We ran PBE0 on Zr$_{2}$GeSiO$_{8}$ in Cmm2, No. 35 and found that its computed largest gap near E$_{F}$ is 4.955 eV and its computed energy gap between occupied and unoccupied states is 4.955 eV. We ran DFT-HSE06 on BN in F-43m, No. 216 and found that its computed largest gap near E$_{F}$ is 5.779 eV and its computed energy gap between occupied and unoccupied states is 5.779 eV. Experimentally, it has a band gap of 6.4 eV (cubic).